Computed values

## BaSrYTaO$_6$ (I-4)
DFT (r2SCAN) results
remark: doubtful: the cell and its end members may not have kept one structure
energy of mixing from Ba2YTaO6 and Sr2YTaO6 in the I4/m structure: 6.274 meV/atom